| formula | symmetry | case | functional | remark | result |
|---|---|---|---|---|---|
| Ga3Al3N5P | Cm | -1.5% biaxial strain in the (001) plane | DFT (PBEsol) | doubtful | density of states within about 0.4 eV of the Fermi level 0.023 states/eV per atom |
| Mo2NbSc | P2/m | - | PET-MAD-S 1.6 (machine-learned potential) | - | bulk modulus 154 GPa |